DFT results

Crystal & Symmetry & Method & DOS at E$_F$ with SOC [per eV per atom] \\
\hline
In$_4$IrRhSc$_2$ & Amm2, no. 38 & r²SCAN & 0.46 \\
Au$_2$BaGa$_5$ & Immm, no. 71 & r²SCAN & 0.30 \\
Hf2Pd2Ga3 & C2/m & r²SCAN & 0.33 \\
Hf$_4$Ni$_3$Pd & Pmm2, no. 25 & r²SCAN & 0.61 \\